Simulation summary

We ran DFT (LDA) on a neutral vacancy on the Ge sublattice (site 3 of 4) in Ge2Si5 in Cm (in the silicon-rich limit, using a cell of 42 atoms) (remark: doubtful: it includes the strain energy of another functional's geometry) and found that its defect formation energy is 3.20 eV.

When a neutral O vacancy in GeO2 in I41/amd (30-atom cell, Ge-rich) is calculated with PET-OMat-S (machine-learned potential), the defect formation energy is 1.82 eV.

We ran PET-MAD-S 1.6 (machine-learned potential) on a neutral vacancy on the Hf sublattice (site 2 of 2) in ordered Hf0.6Ti0.4N in R-3m (relative to the pure elements, supercell of 40 atoms) and found that its defect formation energy is 2.65 eV.

We ran PET-OMat-S (machine-learned potential) on a neutral vacancy on the Ge sublattice (site 4 of 5) in Ge5Si7 in P3m1 (in the silicon-rich limit, using a cell of 36 atoms) and found that its defect formation energy is 3.48 eV.

When a neutral vacancy on the Ti sublattice in TiMoN2 in P-3m1 (relative to the pure elements, supercell of 36 atoms) is calculated with PET-OMat-S (machine-learned potential), the defect formation energy is 3.18 eV.

When neutral antisite Zr on the Hf sublattice (4-fold site) in ordered Hf0.75Zr0.25O2 in I-42m (relative to the pure elements, supercell of 24 atoms) is calculated with MACE-MPA-0 (machine-learned potential), the defect formation energy is 0.60 eV.

We ran MACE-MPA-0 (machine-learned potential) on a neutral N vacancy (site 3 of 6) in In2AlN3 in Cm (24-atom cell, from the pure elements) and found that its defect formation energy is 2.51 eV.

When a neutral vacancy on the Te sublattice (site 7 of 7) in WMo3SeTe7 in P3m1 (relative to the pure elements, supercell of 36 atoms) is calculated with rVV10, the defect formation energy is 2.43 eV.

We ran PET-OMat-S (machine-learned potential) on a neutral Cu vacancy (13-fold site) in MgCu in P4mm (24-atom cell, Cu-rich) and found that its defect formation energy is 0.81 eV.

We ran DFT (LDA) on a neutral C vacancy (next to 6 Ti) in HfTi3C2N2 in Pmm2 (32-atom cell, from the pure elements) (remark: doubtful: it includes the strain energy of another functional's geometry) and found that its defect formation energy is 1.38 eV.

When a neutral vacancy on the Cd sublattice (3-fold site) in RbCd4As3 in R-3m (relative to the pure elements, supercell of 32 atoms) is calculated with WC (remark: doubtful: it includes the strain energy of another functional's geometry), the defect formation energy is 1.84 eV.

We ran MACE-MPA-0 (machine-learned potential) on a neutral vacancy on the Sc sublattice (site 1 of 2) in Y2Sc3N5 in C2/m (relative to the pure elements, supercell of 30 atoms) and found that its defect formation energy is 7.66 eV.